DFT results

GGA-PBEsol run on RbCsH4N2 [Pm, #6] finished: calculated bandgap = 1.96 eV
PET-OMat-S+D3(BJ) (machine-learned potential) run on gamma-InSe [R3m], at 1.5 GPa (remark: without LO-TO splitting) finished: top zone-centre optical mode = 228 cm-1; vs measured: InSe (γ (3R), R3m) at ambient pressure: highest zone-centre phonon 225 cm⁻¹ (single crystal, A1 nonpolar mode, Raman scattering)
r²SCAN run on ZrOsIrAl [F-43m] finished: volume = 15.6 Å3/atom
r²SCAN run on InSc5N6 [P2/m, #10] finished: volume = 11.6 Å3/atom
GGA-PBEsol run on KGeF3 [P21/m] (remark: doubtful) finished: electron effective mass = 4.30 m0
GGA-PBEsol run on Bi3YO4Se2 [Amm2, #38], +1% biaxial strain in the (001) plane, other dimensions held finished: calculated lowest direct band-gap energy E_dir = 1.778 eV
r²SCAN run on V3Mo2 [R-3m], -0.75% uniaxial strain along [0001] finished: mean strain normal to the load axis = 0.292 %
PET-OMAD-S (machine-learned potential) run on Mg5STe4 [I-4m2] finished: incompressibility = 38 GPa